## Tl2ZrTe3 in P21/m
r2SCAN+rVV10 results
magnetic moment: 0.0 μB/atom

## CuBe$_{2}$GaS$_{4}$ in #121
HSE06 results
magnetic moment: 0.0 μB/atom

## Ca$_{2}$Sn$_{2}$As$_{3}$P in #5
r2SCAN+rVV10 results
magnetic moment: 0.0 μB/atom

## GdIrCu in Pnma
r2SCAN results
remark: the magnetic order is undecided
magnetic moment: 2.4 μB/atom

## Zn3TeS2 in Cc
HSE06 results
magnetic moment: 0.0 μB/atom

## MoP2 in Cmc21
r2SCAN results
magnetic moment: 0.0 μB/atom

## TlAgZn$_{2}$S$_{4}$ in #121
r2SCAN results
magnetic moment: 0.0 μB/atom

## MnFeAl$_{12}$ in #38
r2SCAN results
magnetic moment: 0.0 μB/atom

## HfTi$_{2}$O$_{6}$ in #60
r2SCAN+rVV10 results
magnetic moment: 0.0 μB/atom

## Cd15Be8PdO24 in P1
r2SCAN results
magnetic moment: 0.0 μB/atom

## ordered Hg$_{0.5}$Zn$_{0.5}$Te in #115
r2SCAN results
magnetic moment: 0.0 μB/atom

## tetragonal strontium hafnate
HSE06 results
magnetic moment: 0.0 μB/atom

## Cu$_{3}$TiSe$_{4}$ in #215
r2SCAN results
magnetic moment: 0.0 μB/atom

## Ti$_{3}$V$_{2}$Ge$_{3}$ in #193
r2SCAN+rVV10 results
magnetic moment: 0.0 μB/atom

## Ti$_{47}$TaIn$_{16}$ in #8
r2SCAN results
remark: the magnetic order is undecided
magnetic moment: 0.0 μB/atom

## RbBaPO4 in Pnma
r2SCAN results
magnetic moment: 0.0 μB/atom

## KAg$_{3}$TiTe$_{4}$ in #215
r2SCAN+rVV10 results
magnetic moment: 0.0 μB/atom

## SrIn2P2 in P63/mmc
r2SCAN results
magnetic moment: 0.0 μB/atom

## SmRh$_{2}$Pt in #166
r2SCAN results
remark: 4f moments left out
magnetic moment: 0.0 μB/atom

## AlSiCN in #160
HSE06 results
magnetic moment: 0.0 μB/atom

## Ag$_{24}$CdSn$_{7}$ in #44
r2SCAN results
magnetic moment: 0.0 μB/atom

## CaB$_{2}$C$_{6}$ in #42
HSEsol results
magnetic moment: 0.0 μB/atom

## TaNb2O6 in P42/mnm
r2SCAN results
magnetic moment: 0.0 μB/atom

## Ag$_{16}$InGa$_{8}$Al$_{7}$Te$_{32}$ in #82
r2SCAN+rVV10 results
magnetic moment: 0.0 μB/atom

## Ti3AgN in Pm-3m
r2SCAN results
magnetic moment: 0.0 μB/atom

## NbW4 in R-3m
r2SCAN results
magnetic moment: 0.0 μB/atom

## Tb$_{16}$IrP$_{15}$ in #229
r2SCAN results
remark: 4f moments left out
magnetic moment: 0.0 μB/atom

## LiCu$_{11}$(PO$_{4}$)$_{4}$ in #8
r2SCANh results
magnetic moment: 0.0 μB/atom

## Pr4Rh7Sb6 in Im-3m
r2SCAN results
remark: 4f moments left out
magnetic moment: 0.0 μB/atom

## HgAl$_{4}$P$_{4}$Se in #160
r2SCAN+rVV10 results
magnetic moment: 0.0 μB/atom

## Ba$_{23}$Sr$_{8}$AgO$_{32}$ in #123
r2SCAN0 results
remark: the magnetic order is undecided
magnetic moment: 0.0 μB/atom

## NaMnAsO$_{4}$ in #62
r2SCAN+rVV10 results
magnetic moment: 0.0 μB/atom